First-principles data

tantalum vanadium oxide (Ta2VO6) (P42/mnm), temperature: 300 / Boltzmann equation in r²SCAN+U (remark: without scattering by spins) / average lattice thermal conductivity at 300 K (r2SCAN+U) 9.70 W m-1 K-1 / κ_lat along the lowest-conductivity axis (T = 300 K, BTE, r²SCAN+U) 8.93 W m-1 K-1 / ratio of maximum to minimum directional lattice thermal conductivity at 300 K from the Boltzmann transport equation with r2SCAN+U 1.13